DFT results

* orthorhombic germanium selenide, nickel interstitial: DD-RSH-CAM nearest-neighbor Ni-Ge distance (charge state +2) 2.42 Å, nearest-neighbor Ni-Ge distance (charge state +1) 2.29 Å, nearest-neighbor Ni-Ge distance (charge state 0) 2.36 Å